HSE12 run on orthorhombic Pt₂Pd₂Fe₃Co₃ [Pmn2₁, orthorhombic], superlattice, 2/2 stacking finished: computed E_gap = 0.0 eV